Sc8Pd4AgHgIn2 (space group P2/m)
functional: GGA-PBEsol
electronic DOS in a window of about ±0.4 eV centered on the Fermi energy: 0.842 states/eV per atom
mixing enthalpy with respect to R-3m Sc4Pd2AgIn and R-3m Sc4Pd2HgIn: 0.228 meV per atom

RuAgO4(010) surface (space group P-1), t_film = 14.4 Å
functional: r²SCAN
electronic DOS in a window of about ±0.2 eV centered on the Fermi energy: 0.366 states/eV per atom

Sr2Pd5P2 (space group P4/mmm), neutral B interstitial, 36-atom cell, from the pure elements
functional: GGA-PBEsol
energy of formation: 0.6 eV

LaScTiIr2 (space group I-4m2), Lu_{Sc} defect, 1 of 5 replaced
functional: r²SCAN+SOC
electronic DOS in a window of about ±0.4 eV centered on the Fermi energy: 0.815 states/eV per atom

Ti5Se4 (space group I4/m)
functional: PET-OMAD-S (machine-learned potential)
V/N: 18 Å³/atom

2H-VS2 (space group P63/mmc), sheet, thickness 1 layer
functional: LDA
net magnetization: 0.0 Bohr magnetons per atom

Ba4Fe3PbO12 (space group Im-3m), Ca_{Ba} defect, 1 of 8 replaced
functional: r²SCAN
electronic DOS in a window of about ±0.4 eV centered on the Fermi energy: 0.102 states/eV per atom
total magnetic moment per cell: 23.97 Bohr magnetons
maximum site-projected spin moment: 3.330 Bohr magnetons

Pd2Au2Bi(100) surface (space group P4/mbm), t_film = 14.5 Å
functional: r²SCAN
electronic DOS in a window of about ±0.2 eV centered on the Fermi energy: 0.397 states/eV per atom

InGaAs2, (110) film, roughly 8 Å in thickness, outermost As sites occupied by Sb
functional: GGA-PBEsol
ionization energy: 4.4 eV

scheelite-type LuPO4(001) surface, t_film = 11.0 Å
functional: SevenNet-0+D3(BJ) (machine-learned potential)
surface energy per unit area: 1.0 J/m^2

Ni5Ge(110) surface (space group Cmme), t_film = 6.0 Å
functional: HSE
remark: doubtful
E_vac − EF: 4.6 eV

La3Mo2WN6 (space group C2/m)
functional: r²SCAN
speed of sound (shear waves, polycrystal): 3.769 km/s
θD from the mean sound velocity: 511.3 K

ZnBi2MnO6 (space group R3), neutral Bi vacancy (site 2 of 2), 30-atom cell, from the pure elements
functional: r²SCAN
energy of formation: 5.7 eV

Hf4ZrC5 (space group I4/m)
functional: MACE-MPA-0 (machine-learned potential)
bulk modulus K: 284 GPa

LaHfP2 (space group R-3m), neutral V_{Hf} defect, 28-site supercell, all Δμ = 0 relative to the elemental phases
functional: MACE-MPA-0 (machine-learned potential)
energy of formation: 4.2 eV

BeCdSn2As4(100) surface (space group I-4), t_film = 5.8 Å
functional: HSE
nearest-neighbor distance averaged over all atoms: 2.415 angstrom
distance between the top and bottom atomic planes of the slab: 5.433 angstrom
shortest interatomic distance: 2.209 angstrom

AgCu4Al3 (space group Pmma), neutral Al_{Ag} defect, 32-site supercell, all Δμ = 0 relative to the elemental phases
functional: GGA-PBEsol
energy of formation: -0.3 eV

Ru3Co2Ni2(0001) surface (space group R-3m), t_film = 14.3 Å
functional: BEEF-vdW
E_vac − EF: 4.9 eV

In5N2PAs2 (space group Cm)
functional: GGA-PBEsol
electronic DOS in a window of about ±0.4 eV centered on the Fermi energy: 0.107 states/eV per atom

CaMgO4 (space group P21/c)
functional: HSE
ρ: 3.188 g/cm^3
nearest-neighbor distance averaged over all atoms: 1.708 angstrom
lattice parameter a: 5.109 angstrom
lattice parameter b: 5.057 angstrom
c: 5.176 angstrom
cell angle beta (conventional cell): 90.30 deg

ZnPbTi4N2 (space group P-6m2), Co substituting for Ti (site 2 of 2), 1 in 16
functional: HISS
electronic DOS in a window of about ±0.4 eV centered on the Fermi energy: 0.373 states/eV per atom

Pb8S4Se3Te (space group P-1), neutral Se vacancy (site 2 of 2), 32-atom cell, from the pure elements
functional: r²SCAN+rVV10
energy of formation: 2.7 eV

SrTiO3 (space group R-3c), neutral V_{O} defect, 40-site supercell, all Δμ = 0 relative to the elemental phases
functional: GGA-PBEsol
energy of formation: 5.4 eV

Ca4Ag2Ga (space group R-3m), (10-11) surface, 4.4 Å film
functional: r²SCAN
surface energy per unit area: 0.7 J/m^2

Ta3Mo5 (space group Cmmm)
functional: r²SCAN+SOC
electronic DOS in a window of about ±0.4 eV centered on the Fermi energy: 0.541 states/eV per atom

Ti3Ta4NbC4 (space group P3m1), neutral Ta_{i} defect, supercell size: 48 atoms
functional: HSE
electronic DOS in a window of about ±0.4 eV centered on the Fermi energy: 0.377 states/eV per atom

Zr6Ru2PtSi6 (space group Immm)
functional: r²SCAN
electronic DOS in a window of about ±0.4 eV centered on the Fermi energy: 0.558 states/eV per atom
mixing enthalpy with respect to Immm Zr2RuSi2 and Immm Zr2PtSi2: 5.156 meV per atom

TaNbSi(110) surface (space group Fmmm), t_film = 6.6 Å
functional: r²SCAN
surface energy per unit area: 2.6 J/m^2

YCo2Zn10 (space group C2/m), neutral Zn_{Co} defect, supercell size: 26 atoms
functional: r²SCAN
electronic DOS in a window of about ±0.4 eV centered on the Fermi energy: 0.355 states/eV per atom
spin polarization P close to the Fermi level: -10.31 %
total magnetic moment per cell: 4.803 Bohr magnetons
maximum site-projected spin moment: 1.669 Bohr magnetons

Zn8SSeTe6 (space group Pmm2), neutral V_{Te} defect (site 1 of 3), 32-site supercell, all Δμ = 0 relative to the elemental phases
functional: GGA-PBEsol
energy of formation: 3.0 eV

Ca2Pd4InSn (space group P-3m1), neutral V_{Sn} defect, supercell size: 32 atoms
functional: r²SCAN
average outward displacement of the defect's nearest neighbors: 0.063 angstrom
largest host-atom relaxation distance: 0.130 angstrom

KFeAgF6 (space group C2), neutral V_{F} defect (site 3 of 3), supercell size: 27 atoms
functional: HSE
average outward displacement of the defect's nearest neighbors: 0.187 angstrom
largest host-atom relaxation distance: 0.759 angstrom